DFT results

At the SCAN+rVV10 level, rhombohedral LaH$_2$Br (R$\bar{3}$m, No. 166) shows a calculated bandgap energy of 2.7 eV.
According to HSE12, orthorhombic NbCuNi$_6$ (Cmmm, No. 65) has a calculated bandgap energy of 0.0 eV.
At the DFT (r2SCAN) level, chalcopyrite CdSnP$_2$ shows a calculated bandgap energy of 0.8 eV. Experiment gives CdSnP2 (I-42d) a band gap of 1.17 eV (chalcopyrite).
At the rSCAN level, ZrTiSe2Te2 (P3m1) shows a calculated bandgap energy of 0.0 eV.
According to DFT-PBEsol, tetragonal Zn$_4$SSe$_2$Te (P$\bar{4}$m2, No. 115) has a calculated bandgap energy of 1.1 eV.
At the hybrid DFT (HSE06) level, trigonal BeZn$_5$Te$_6$ (P3m1, No. 156) shows a calculated bandgap energy of 2.4 eV.
At the DFT (r2SCAN) level, pyrochlore Lu2Ti2O7 (Fd-3m) (-1% uniaxial strain along [001]) shows a calculated bandgap energy of 3.1 eV.
According to optB88-vdW, tetragonal ZnPbAs$_2$ (I$\bar{4}$2d, No. 122) (at a pressure of 2 GPa) has a calculated bandgap energy of 0.0 eV.
According to DFT (r2SCAN), tetragonal ZnHg$_4$Se$_2$Te$_3$ (I$\bar{4}$m2, No. 119) has a calculated bandgap energy of 0.0 eV.
At the hybrid DFT (HSE06) level, tetragonal RbNaCd$_2$P$_2$ (P4mm, No. 99) shows a calculated bandgap energy of 0.8 eV.
According to hybrid DFT (HSE06), Al2LaInSi (I4mm) has a calculated bandgap energy of 0.0 eV.
At the DFT (r2SCAN) level, TaMo2Pt (Ama2) shows a calculated bandgap energy of 0.0 eV.